{"formula": "MoSi2-type TaNi2", "xc": "r2SCAN meta-GGA", "percent a-axis strain at 1% volumetric strain": 0.35, "axial strain εc (%) at a volume strain of 1%": 0.31}
{"formula": "EuRu2Si2", "sg": "I4/mmm", "xc": "r2SCAN meta-GGA", "percent a-axis strain at 1% volumetric strain": 0.21, "axial strain εc (%) at a volume strain of 1%": 0.58}
{"formula": "La2SnS5", "sg": "Pbam", "xc": "r2SCAN meta-GGA", "percent a-axis strain at 1% volumetric strain": 0.49, "axial strain εb (%) at a volume strain of 1%": 0.33, "axial strain εc (%) at a volume strain of 1%": 0.18}
{"formula": "PaCl4", "sg": "I41/amd", "xc": "r²SCAN+rVV10", "percent a-axis strain at 1% volumetric strain": 0.16, "axial strain εc (%) at a volume strain of 1%": 0.68}
{"formula": "BaBe2(BO3)2", "sg": "Fddd", "xc": "r2SCAN meta-GGA", "percent a-axis strain at 1% volumetric strain": 0.70, "axial strain εb (%) at a volume strain of 1%": 0.29, "axial strain εc (%) at a volume strain of 1%": 0.01}
{"formula": "GaGeO3", "sg": "P-31m", "xc": "r2SCAN meta-GGA", "percent a-axis strain at 1% volumetric strain": 0.25, "axial strain εc (%) at a volume strain of 1%": 0.50}
{"formula": "MgMnGe", "sg": "P4/nmm", "xc": "r2SCAN meta-GGA", "percent a-axis strain at 1% volumetric strain": 0.36, "axial strain εc (%) at a volume strain of 1%": 0.28}
{"formula": "TiFeP", "sg": "Pnma", "xc": "r2SCAN meta-GGA", "percent a-axis strain at 1% volumetric strain": 0.30, "axial strain εb (%) at a volume strain of 1%": 0.29, "axial strain εc (%) at a volume strain of 1%": 0.41}